First-principles data

compound & symmetry & system & theory & remark & result \\
\hline
Heusler Pd2MnGe & - & (111)-oriented surface, Pd-terminated, with Ge beneath & DFT-r2SCAN & - & workfunction 4.35 eV \\
U2Pt2In & P4/mbm & (201)-oriented surface, Pt-terminated, with U beneath & DFT-r2SCAN & - & U magnetic moment (topmost sites, within atomic spheres) 2.45 μ_B \\
Cd0.625Pb0.375S & P63/mmc & random-alloy phase & r2SCAN+rVV10 & The cell didn't keep the structure that is given, since the atoms of one kind of site moved 0.66 Å together, its atoms lie 0.49 Å (rms) from their sites and it was strained by 34%, so its values are those of a distorted form & atomic volume 22.3 A^3/atom \\
Mg6SeS5 & C2/m & V_{S}, 4g position, fractional coordinates 0, 0.33, 0, growth environment where the defect forms most readily & r2SCAN with HSE06 band edges & further charges may be stable & formation energy in the +2 charge state with the Fermi level at the valence band maximum -3.36 eV; formation energy in the +1 charge state with the Fermi level at the valence band maximum -1.07 eV; formation energy in the 0 charge state with the Fermi level at the valence band maximum 1.57 eV \\
SrY2S4 & Pnma & Zr_{Y}, multiplicity 4, Wyckoff letter c, fractional position 0.08, 0.25, 0.9 & r2SCAN with HSE06 band edges & further charges may be stable & zero-phonon line for hole capture in charge state 0 2.26 eV; Franck-Condon shift d_FC for capture of a hole by a center of charge 0 0.41 eV; average phonon energy ⟨ħω⟩ for hole trapping at a defect of charge 0 35 meV; lower bound on the electron–phonon coupling strength (Huang–Rhys S) for hole capture at defect charge 0 11.7; classical hole capture barrier (q = 0) 2.09 eV; vertical emission energy for radiative hole capture by the 0 state 1.85 eV \\
Pr5Si2O8(SeO3)3F & P-1 & V_{Si}, Wyckoff 2i, x = 0.12, y = 0.72, z = 0.38, growth conditions giving the defect its lowest formation energy & r2SCAN with HSE06 band edges & - & formation energy in the +3 charge state with the Fermi level at the valence band maximum -0.84 eV; formation energy in the +2 charge state with the Fermi level at the valence band maximum 0.56 eV; formation energy in the +1 charge state with the Fermi level at the valence band maximum 3.15 eV; formation energy in the 0 charge state with the Fermi level at the valence band maximum 4.53 eV; formation energy in the -1 charge state with the Fermi level at the valence band maximum 7.07 eV; formation energy in the -2 charge state with the Fermi level at the valence band maximum 9.01 eV \\
CaAl2Se2S2 & Cccm & (113) surface, ending in CaAl2 over S, from the bulk band edges & DFT-r2SCAN & - & electron affinity (EA) 2.51 eV \\
Ni3Si0.5Ga0.5 & Pm-3m & random-alloy phase & DFT-r2SCAN & - & E_form -0.36 eV atom⁻¹ \\
Mg2Mo3O8 & P63mc & Mg vacancy, site 2b at 1/3 2/3 0 & r2SCAN with HSE06 band edges & - & double acceptor level (-/2-) above E_v 1.49 eV; double acceptor level (-/2-) below E_c 1.49 eV \\
dicopper tin trisulfide & Cc & Al_{Sn}, in the growth environment that most promotes this defect & r2SCAN with HSE06 band edges & further charges may be stable & formation energy with the Fermi level at midgap 0.36 eV \\
Nd3RuO7 & Amm2 & (100)-oriented surface, Nd2O3-terminated, with 2 O beneath and, on the other side, terminated by 2 O, with NdRu beneath & DFT-r2SCAN & - & surface energy γ̄ (mean of top and bottom surfaces) 1.27 J/m^2; energy of filled surface states above the top of the valence band 0.74 eV; half the trace of the mean surface stress tensor (tensile positive) 0.3 N/m \\
CdGa4Sb4Se & R3m & V_{Sb}, under growth conditions most conducive to the defect, on the 3a site at (0, 0, 0.95) & r2SCAN+rVV10 with HSE06 band edges & further charges may be stable & formation energy in the +3 charge state with the Fermi level at the valence band maximum 2.81 eV; formation energy in the +2 charge state with the Fermi level at the valence band maximum 2.76 eV; formation energy in the +1 charge state with the Fermi level at the valence band maximum 2.36 eV; formation energy in the 0 charge state with the Fermi level at the valence band maximum 2.22 eV; formation energy in the -1 charge state with the Fermi level at the valence band maximum 2.40 eV; formation energy in the -2 charge state with the Fermi level at the valence band maximum 3.19 eV \\